Simulation summary

(010)-oriented CoNi surface [#62], film thickness 7.9 Å; r²SCAN; work function: 4.98 eV
Pt5S5Se3Te2 [P3m1], neutral Se-on-Te antisite (site 2 of 2), 45-atom cell; r2SCAN+D3(BJ); largest shift of a host atom: 0.085 Å
(010)-oriented Ba2RuO2Se2 surface [#12], film thickness 6.0 Å; HSE; magnetic moment: 0.24 μB per atom
Ti2PtNi2 [#127]; r²SCAN; density of states within about 0.2 eV of the Fermi level: 0.583 states/eV per atom